Formula, Symmetry, System, Functional, Remark, Result, measured
rhombohedral InYNa2I6, #146, "Hg_Na center (site 2 of 2), 1/6 substitution", DD-RSH-CAM, -, calculated widest gap near the Fermi level 1.841 eV; calculated gap between filled and empty levels 1.576 eV; net spin moment of the cell 1 μB; largest spin moment on one atom 0.471 μB, -
rhombohedral InZnAuBa, #160, "(11-20) surface, thickness t = 9.1 Å", DFT (r2SCAN), -, mean distance to the nearest neighbour 2.840 Å; distance between the film's outermost nuclei 7.577 Å; shortest distance between two atoms 2.595 Å, -
2H-zinc sulfide, -, "Cr_Zn center, 1/18 substitution", hybrid DFT (HSE06), -, calculated widest gap near the Fermi level 1.099 eV; calculated gap between filled and empty levels 1.093 eV; net spin moment of the cell 4 μB; largest spin moment on one atom 3.604 μB, "undoped ZnS (2H, P63mc): band gap = 3.91 eV (2 K, gap at Gamma)"
monoclinic AuScBaTe3, #11, "(110) surface, thickness t = 11.5 Å", hybrid DFT (HSE06), -, calculated smallest direct gap 1.617 eV, -
face-centered cubic platinum, -, "Bi_Pt center, 1/27 substitution", vdW-DF2, doubtful, substitution energy 0.4 eV, -
triclinic Al5Ag4, #2, "(100) surface, thickness t = 16.1 Å", hybrid DFT (HSE06), -, work function 4.1 eV, -
ScRhGe, Pnma, "(010) surface, 4.1 Å film", hybrid DFT (HSE06), -, calculated band gap 0.0 eV, -
rhombohedral Al2Zn2Pd3, #166, "(0001) surface, thickness t = 20.4 Å", r2SCAN+rVV10, -, work function 4.4 eV, -
PdAu4Al, Amm2, "Pt substituting for Pd, 1 in 6", DFT (PBEsol), -, density of states within about 0.4 eV of the Fermi level 0.332 states/eV per atom, -
hexagonal MoWTa2S8, #187, "Nb_W center, 1/4 substitution", r2SCAN+D3(BJ), -, lattice constant a 3.259 Å; lattice constant c 24.52 Å; mean distance from the doped site to its 6 nearest neighbours 2.455 Å; change in volume per atom 0.627 %, -
Rb3K2LiBi2, R-3m, -, MACE-MPA-0 (machine-learned potential), -, energy of formation -0.4 eV per atom, -
tetragonal AlCr2V3, #123, -, DFT (LDA), -, density of states within about 0.4 eV of the Fermi level 0.911 states/eV per atom, -